With HSE06, we obtain for a Coᵢ center in 3C-silicon carbide (remark: a lower state may be missing; less sure for a partly filled d or f shell; this method missed its lab check) a (1+/0) donor level above the valence band of 1.52 eV, a (1+/0) donor level below the conduction band of 0.71 eV, a (0/1-) acceptor level above the valence band of 1.98 eV and a (0/1-) acceptor level below the conduction band of 0.25 eV.
With r2SCAN+rVV10, we obtain for La,Y-codoped polar orthorhombic (Pca2_1) HfO₂ with La on 6.25% and Y on 6.25% of the cation sites and compensating vacancies on 3.12% of the O sites (no applied stress, one quasirandom Hf₂₈La₂Y₂O₆₂ supercell, lowest-energy route found for polarity inversion of 32 f.u., path unconstrained) (remark: not checked against measurements) a polarization switching barrier of 8.6 meV per formula unit.
Calculations on the reaction Cl* + H* → HCl(g) (recombinative desorption) at the two atoms of one dimer (Ge-Cl and Ge-H) on Ge(001) 2×1 surface without co-adsorbates (cell cross-section 2.56 nm² parallel to the surface) with RPBE//r2SCAN+rVV10 (remark: r2SCAN+rVV10 missed its lab check on barriers) yield an activation energy Ea of 1.41 eV, a reverse reaction barrier relative to the adsorbed product state of 0.07 eV and an energetic span of the reaction path, desorption included (largest rise from any state to a later one) of 1.41 eV.
With DD-r2SCAN, we obtain for a Rh_Zr center in baddeleyite (zirconia) (lowest-energy configuration for each charge state) (remark: not checked against measurements) a relaxation volume in charge state -3 with the Fermi level at the valence band maximum of 7.9 Å^3, a defect relaxation volume in charge state -3 at EF = E_CBM of 7.0 Å^3, a gradient of formation energy against tensile biaxial strain, (001) plane, charge -3, p-type limit (EF at VBM) of -268 meV/% and a dE_f/dε (uniaxial stress ∥ [100], tensile ε > 0, q = -3, EF = E_VBM) of -142 meV/%.
Calculations on gaseous AlMe2(CF3)⁺ (doublet, cation of: dimethyl(trifluoromethyl)aluminium) with ωB97X-D3(BJ) yield a net atomic charge of aluminum in the Hirshfeld scheme of 0.78 e, a charge per CH3 ligand (Hirshfeld) of -0.02 e, a Hirshfeld charge of the trifluoromethyl group of 0.25 e, a Hirshfeld spin on Al of 0.11, a spin population (Hirshfeld) of each Me ligand of 0.04 and a CF3 Hirshfeld spin population of 0.82.
Calculations on cyclo[C(CHCH)CH(O)CHCHCHCH]* + O* → cyclo[C(CHC)CH(O)CHCHCHCH]* + OH* on Ru(101̄1) with harmonic transition-state theory on optB88-vdW//rev-vdW-DF2 (remark: the same calculation in rev-vdW-DF2 missed its lab check on barriers) yield a log10 of the forward rate constant in s⁻¹ at 200 °C, per site at unit coverages of 0.2, a log10 of the forward rate constant in s⁻¹ at 300 °C, per site at unit coverages of 2.4, a log10 of the forward rate constant in s⁻¹ at 400 °C, per site at unit coverages of 3.9 and a log10(k_rev/s⁻¹) at 300 °C, per site at unit coverages of 4.0.
Calculations on a C atom (in C8H12HfNO2; bonded to H and 2 O) of the adsorbed product of the step O-Hf(C5H5)(NMe2)2* + HCOOH → O-Hf(C5H5)(NMe2)(O2CH)* + HNMe2 (earlier: HfCp(NMe2)3 binds at O-H and loses NMe2 as HNMe2) on α-cristobalite SiO₂ (101) with silanol number αOH = 4.9 nm⁻² (single silanols) (areal coverage of 0.61 per square nanometer) with PBEsol ΔSCF on r2SCAN+rVV10 geometries (remark: not checked against measurements; the product may have lower forms; less sure, as electrons probably drifted into a level that the hole pulls down) yield a C 1s binding energy shift vs. gaseous HCOOH (reference C bonded to H and 2 O) of -1.54 eV.
Calculations on the aqueous cleavage of the Sc-N bond of Sc(OH)2(H2O)-NHSc(OH)2(H2O) (a cluster model of ScN) by F⁻ (3 further explicit waters, etchant at 1 mol/L, a path on which the metal first binds the new group) with ωB97M-V/C-PCM//B3LYP-D4 (remark: this method missed its lab check; includes the metal's uptake of water; the metal may hold too few waters; forms with a further bridge, which can be much lower, were left out) yield a ΔG of the reactant complex vs. separated reactants (25 °C) of -49.5 kJ/mol, a free energy of the Sc–F bond-forming transition state TS1 relative to the isolated reactants at 25 °C of -33.4 kJ/mol, a relative Gibbs energy ΔG of the intermediate (bond uncleaved, incoming non-water group bound to the metal, 25 °C, separated reactants as zero) of -106.2 kJ/mol, a Gibbs energy of the Sc–N cleavage/H-transfer transition state TS2 at 25 °C relative to the reactants at infinite separation of -52.6 kJ/mol and a relative free energy of the product complex (PC) at 25 °C, with the sum of the isolated reactants set to zero of -128.7 kJ/mol.
Calculations on Pb on Al's site in α-Al2O3 (space group R-3c) (charge +1) with r2SCAN (remark: such values missed their lab check, which had only other elements) yield a mean initial-state Al 2p binding energy shift of 4 atoms at 2.9 Å from the defect centre, relative to the pristine crystal of 0.52 eV and a mean initial-state Al 2p binding energy shift of 2 atoms at 3.2 Å from the defect centre, relative to the pristine crystal of 0.37 eV.
Calculations on the 180° domain wall on (11-20) in wurtzite MgS (the armchair inversion boundary, at -3% biaxial strain across the polar axis) with PBEsol (remark: not checked against measurements) yield a wall energy of 121.2 mJ/m², a domain-wall motion barrier per unit wall area of 134.3 mJ/m² and a change in polarization across the domain wall of 122.0 μC/cm².
With a mean-field microkinetic model on RPBE//rev-vdW-DF2 (worse than guessing on published processes), we obtain for thermal Ir ALD on Ir(211) with CpIr(butadiene) as the precursor and HCOOH as the co-reactant (doses: 10 Pa for 2 s then 100 Pa for 10 s, with 5 s purges) (remark: this model missed its lab check; every site acts as a step edge in the model; the precursor already loosens a ligand as it lands; the model has no sink for the precursor's carbon, so any that stays limits growth; no growth of Ir, with solid C favoured; that may be false, as this functional puts deposition too far uphill; a gap in growth may be false, as a full layer can jam in the model; the cycles swing, perhaps falsely, and their mean is taken) a net number of Ir atoms deposited per unit area per cycle at 400 °C of 0.017 atoms/nm².
Calculations on the MoF₅* + SiH₃* → MoF₄* + SiH₃F* step on the (110) surface of Mo₃Si with Si termination with RPBE//rev-vdW-DF2 (remark: this method puts whole depositions too far uphill; a bond is so stretched that an adsorbate may be little more than its pieces) yield a reaction energy for separately adsorbed reactants and products of -1.26 eV.
With r2SCAN+rVV10, we obtain for the reaction N-H* + MoO2Cl2 → N-MoO2Cl* + HCl at a full inhibitor layer of benzoic acid (bound by PhCOOH + NH2* → C7H5O2* + NH3; 4.3 per nm²) on amorphous Si₃N₄, surface groups: 4.3 NH₂/nm² + 4.3 NH/nm² (cell footprint 1.16 nm²) (remark: an unconfirmed saddle; one patch of a glass that a learned potential made; the slab has a lower form) a H–Cl distance between the reacting atoms in the transition state of 1.42 Å, a Mo–N distance between the reacting atoms in the transition state of 1.98 Å, a N–H distance between the reacting atoms in the transition state of 1.52 Å and a Mo–Cl distance between the reacting atoms in the transition state of 2.70 Å.
Calculations on the Si-O bond-breaking reaction in wet etching of As-doped oxide (modeled as a SiF₃-OAs(OH)₂ cluster) by aqueous OH⁻ (3 additional explicit H₂O, etchant at 1 mol L⁻¹, associative reaction path) with r2SCAN-D4/SMD//B3LYP-D4 (remark: this method missed its lab check) yield a ΔG of the reactant complex vs. separated reactants (25 °C) of -23.7 kJ/mol, a ΔG‡(TS1) vs. separated reactants (Si–O formation + H transfer, 25 °C) of -5.7 kJ/mol, a free energy of intermediate 1 (adduct) at 25 °C with respect to the separated reactants of -73.2 kJ/mol, a relative free energy of TS2 at 25 °C (Si-O bond formation, separated reactants taken as zero) of -36.7 kJ/mol, a relative Gibbs energy of the adduct INT2 (25 °C, separated reactants as zero) of -44.7 kJ/mol and a G(TS3, 3 H transfers) − ΣG(isolated reactants) at 25 °C of -23.7 kJ/mol.
Calculations on a Cl atom (in Cl3In; bonded to In; one of 2 alike) of reacted InCl3 (inserted into a surface Si-Si bond) on Si(100)-(2×1), with one H on each dimer atom (coverage 0.85 per nm²) with r2SCAN ΔSCF on r2SCAN+rVV10 geometries (remark: not checked against measurements; other products may be lower) yield a Cl 2p3/2 XPS chemical shift referenced to the Cl atom bonded to In in the free InCl₃ molecule of -3.21 eV, a Cl 2p3/2 XPS shift due to initial-state effects, relative to In-bound Cl in InCl₃ vapor of -1.68 eV and a final-state contribution to the Cl 2p3/2 core-level shift relative to Cl bonded to In in gas-phase InCl₃ of -1.53 eV.
Calculations on an adlayer of TiCp on N/Ti-terminated TiN(100) (1.34 nm² of surface per periodic cell) with r2SCAN+rVV10//rev-vdW-DF2 (remark: not checked against measurements; may be too high, as it was run without spin) yield an E_form per adsorbate (mean, 2.2 nm⁻², reference states Ti(s), CH₄(g), H₂(g)) of 4.86 eV.
Calculations on the reaction O-H* + HfCp(NMe2)3 → O-Hf(C5H5)(NMe2)2* + HNMe2 (HfCp(NMe2)3 = (cyclopentadienyl)tris(dimethylamido)hafnium) at a full inhibitor layer of 2,2,6,6-tetramethyl-3,5-heptanedione (enol) (bound by Hthd + OH* → C11H19O2* + H2O; 1.7 per nm²), less one molecule per cell, on amorphous HfO2 with 6.7 OH per nm² (1.19 nm² cell, gas at 10 Pa) with transition-state theory on ωB97M-V//r2SCAN+rVV10 (remark: not checked against measurements; one patch of a glass that a learned potential made; with estimated vibrations) yield a kB T² d ln k/dT for the reaction from the adsorbed state at 250 °C of 0.19 eV, a log10 of the forward rate constant from the adsorbed state (s⁻¹) at 250 °C of 9.2, a log10 of the back-reaction rate constant in s⁻¹ at 250 °C of 10.0 and a lg of the reactive collision probability at the surface at 250 °C of 0.0.
Calculations on a Ga atom (bonded to 4 O; 3.52 Å from the defect) at an O vacancy holding one H (charge -1; as H on metal; the missing O was bonded to 1 In, 1 Ga and 2 Zn; nearest metals Zn at 1.7 Å, Zn at 1.8 Å, Ga at 1.8 Å, In at 2.6 Å and Zn at 3.3 Å) in amorphous InGaZnO4 (cooled at 270 K/ps) with r2SCAN (remark: not checked against measurements; a learned potential made the glass; it may ionize in a larger cell; metals trap two of the electrons, and in HSE06 such forms are almost never as stable as charge +1; without the cell's charged background, about 0.2 eV higher per unit of positive charge; with the core hole its sign may differ) yield an initial-state gallium 1s core-electron binding energy minus its mean value in the film without defects of 0.00 eV and an initial-state contribution to the Ga 1s binding energy shift, referenced to the same atom with no defect present of 0.08 eV.
With r2SCAN, we obtain for an O atom (bonded to 1 Ga and 2 Zn; 3.83 Å from the defect) at interstitial H (charge -1; as a hydroxyl; nearest metals Ga at 2.4 Å, Zn at 2.4 Å, Ga at 2.7 Å, Ga at 2.9 Å and Ga at 2.9 Å) in amorphous gallium zinc oxide with an atomic Ga:Zn ratio of 2:1 (remark: such values missed their lab check; a learned potential made the glass; metals trap two of the electrons, and in HSE06 such forms are almost never as stable as charge +1; includes a lasting rearrangement of the glass) a C_Q(¹⁷O) of -4.37 MHz and an asymmetry parameter η of the electric field gradient tensor of 0.89.
With TASK on r2SCAN geometries, we obtain for germanium-doped In₂O₃ (Ia-3) with [Ge_In] = 1.9×10²¹ cm⁻³ (6.25% of that sublattice) (neutral dopants periodically arranged on sites of symmetry -3 with 6-fold oxygen coordination, undoped lattice constants from r2SCAN, SOC omitted) (remark: the same calculation in HSE06 missed its lab check; another form is close in energy, and other methods may prefer it) a calculated dopant-induced band-gap change ΔEg between host-derived band edges of -0.224 eV.
With LAK on r2SCAN geometries, we obtain for an O atom (neighbours Zn at 1.91 Å (which has 3 O), Zn at 1.92 Å (5 O), Zn at 1.96 Å (5 O), Zn at 2.36 Å (4 O); 2.6 Å from the defect) at interstitial H (charge 0; as H on metal; nearest metals Zn at 1.7 Å, Zn at 1.8 Å, Zn at 2.1 Å, Zn at 3.5 Å and Ga at 3.5 Å) in amorphous indium gallium zinc oxide with an atomic ratio of In:Ga:Zn = 2:1:3 (remark: a learned potential made the glass; the structure isn't a minimum in HSE06; this form is never the stable one in HSE06) an A_iso(¹⁷O) of -24.3 MHz, a principal value of A(¹⁷O) with the smallest magnitude of -5.3 MHz, an intermediate-magnitude principal value of the ¹⁷O hyperfine tensor of -5.3 MHz and a principal value of A(¹⁷O) with the largest magnitude of -62.3 MHz.
Calculations on a top Hf atom (originally bonded to 6 O) carrying 4 tfac (the surface has 4 H on its O atoms; tfac = trifluoroacetylacetonate) on bare monoclinic HfO2(-111) (1.31 nm² cell) with r2SCAN+rVV10 (remark: a state may be metastable; crowded by its periodic images) yield an atoms-in-molecules (AIM) Bader charge of Hf of 2.76 e, a combined Bader charge of the ligands of -3.02 e, an outward displacement of the Hf atom of 2.29 Å, a d_min(Hf–surface) of 1.97 Å and a number of bonds still linking the Hf atom to the surface of 2.
With r2SCAN-D4/SMD//B3LYP-D4, we obtain for H₃O⁺-promoted acid hydrolysis of the Si-Br bond of the halogen-etched Si model cluster SiH(SiH₃)₂-Br in water (3 additional explicit H₂O, etchant at 1 mol L⁻¹, associative reaction path) (remark: this method missed its lab check; no saddle was found, so a constrained structure stands in for it; probably too high, as the hydronium must stay beside the bond) a free energy of the Si–O bond-forming transition state TS1 relative to the isolated reactants at 25 °C of 55.9 kJ/mol.
With RPBE-D3//r2SCAN+rVV10, we obtain for Ta(NtBu)(NEt2)3 adsorbed on hydroxylated anatase TiO2(001), with 4.7 terminal OH per nm² (coverage 0.39 per nm², reacted: TaC16H40N4 (with H from the surface, unbound)) (remark: not checked against measurements; the real surface's reconstruction is left out; other products may be lower) a reactive adsorption energy E_ads vs. gas-phase adsorbate (more negative = stronger binding) of -2.12 eV.